## H/Si(001)-(2×1), H-covered everywhere but the reaction site, reaction SiH2Cl2(g) → SiHCl2* + H* (dissociative adsorption) at neighbouring atoms of two dimers in one row (bare Si and bare Si), 2.36 nm² supercell
r2SCAN+rVV10 results
ZPE contribution to the surface reaction barrier Ea, referenced to the adsorbed reactant: -0.05 eV
zero-point correction to ETS, with the separated reactants as the zero of energy: -0.04 eV
zero-point vibrational contribution to ΔE_ads in the pre-reaction state: 0.00 eV
change in zero-point energy from the separated reactants to the product: 0.02 eV

## SiIN(C(CH₃)(NCH(CH₃)₂))(CH(CH₃)₂)* decomposition to SiI* and iPr-amd* on NiSi(111) with Ni/Si termination, iPr-amd: N,N'-diisopropylacetamidinate
harmonic transition-state theory on rev-vdW-DF2 results
remark: this method missed its lab check on barriers; the saddle has no imaginary mode on a rigid slab; the saddle is mainly another motion than the bond's breaking
log10 of the reverse reaction rate per site in s⁻¹ at unit coverages and 300 °C: 2.1